argutite (germania), As–Si complex (As_{Ge}–Si_{Ge}), charge state -1
functional: r²SCAN
remark: such values missed their lab check
initial-state O 1s core-level binding-energy shift relative to the perfect crystal, averaged over 2 atoms 1.2 Å from the defect center: -0.90 eV
initial-state O 1s core-level binding-energy shift relative to the perfect crystal, averaged over 2 atoms 2.3 Å from the defect center: -0.48 eV
initial-state O 1s core-level binding-energy shift relative to the perfect crystal, averaged over 2 atoms 2.5 Å from the defect center: -0.52 eV
initial-state O 1s core-level binding-energy shift relative to the perfect crystal, averaged over 2 atoms 3.0 Å from the defect center: -0.34 eV
initial-state O 1s core-level binding-energy shift relative to the perfect crystal, averaged over 2 atoms 3.3 Å from the defect center: -0.80 eV
initial-state O 1s core-level binding-energy shift relative to the perfect crystal, averaged over 2 atoms 3.6 Å from the defect center: -0.17 eV

magnesium oxide (MgO), Al–Ga complex (Al_{Mg}–Ga_{Mg}), charge state 0
functional: r²SCAN
remark: such values missed their lab check
initial-state O 1s core-level binding-energy shift relative to the perfect crystal, averaged over 2 atoms 1.5 Å from the defect center: -0.01 eV
initial-state O 1s core-level binding-energy shift relative to the perfect crystal, averaged over 2 atoms 2.5 Å from the defect center: 0.45 eV
initial-state O 1s core-level binding-energy shift relative to the perfect crystal, averaged over 2 atoms 2.7 Å from the defect center: -0.43 eV
initial-state O 1s core-level binding-energy shift relative to the perfect crystal, averaged over 2 atoms 3.3 Å from the defect center: 0.36 eV
initial-state O 1s core-level binding-energy shift relative to the perfect crystal, averaged over 2 atoms 3.5 Å from the defect center: -0.41 eV

ordered Hf0.5Zr0.5O2 (space group No. 7), C–Y complex (C_{O}–Y_{Zr}), polar orthorhombic polymorph, (001) planes occupied alternately by hafnium and zirconium, defect of net charge -1 at the oxygen position 2.13 to 2.25 Å from 2 Hf and 2.13 to 2.26 Å from 2 Zr
functional: r²SCAN
remark: such values missed their lab check
initial-state shift in O 1s core-electron binding energy (ΔCEBE) from its perfect-crystal value, for a single atom 3.0 Å from the defect center: -0.57 eV
initial-state shift in O 1s core-electron binding energy (ΔCEBE) from its perfect-crystal value, for a single atom 3.1 Å from the defect center: -0.26 eV
initial-state shift in O 1s core-electron binding energy (ΔCEBE) from its perfect-crystal value, for a single atom 3.2 Å from the defect center: -0.38 eV
initial-state shift in O 1s core-electron binding energy (ΔCEBE) from its perfect-crystal value, for a single atom 3.4 Å from the defect center: -0.27 eV
initial-state shift in O 1s core-electron binding energy (ΔCEBE) from its perfect-crystal value, for a single atom 3.5 Å from the defect center: -0.36 eV

bixbyite indium(III) oxide, Zr–O complex (Zr_{In}–O_{i}), q = -1, 6-fold coordinated In site, host In–O bond lengths 2.13–2.23 Å
functional: r²SCAN
remark: such values missed their lab check
initial-state shift in O 1s core-electron binding energy (ΔCEBE) from its perfect-crystal value, for a single atom 1.0 Å from the defect center: -1.57 eV
initial-state O 1s core-level shift (CLS, binding-energy scale) from the perfect lattice for one atom in the shell 2.1 Å from the defect center, ranked 3rd of the shell's 3 site classes by decreasing value: -0.97 eV
O 1s BE(defective) − BE(pristine), initial state only, single atom, 2nd highest value of 3 kinds of site at 2.1 Å from the defect centre: -0.66 eV
oxygen 1s initial-state core-level shift (CLS) in binding energy with respect to the pristine crystal, for the one atom with the highest value among 3 inequivalent types 2.1 Å from the center of the defect: -0.52 eV
initial-state shift in O 1s core-electron binding energy (ΔCEBE) from its perfect-crystal value, for a single atom 2.7 Å from the defect center: -0.37 eV
initial-state shift in O 1s core-electron binding energy (ΔCEBE) from its perfect-crystal value, for a single atom 3.0 Å from the defect center: -0.36 eV